First-principles data

InGaSSe2 in P3m1 was studied in r2SCAN+rVV10, where its mean atomic volume equals 23.0 Å³ per atom.
Pd2AgSn in P4/mmm (on the lattice of Pd2CuSn) was studied in HSE06 hybrid DFT, where its bulk elastic modulus equals 209 GPa.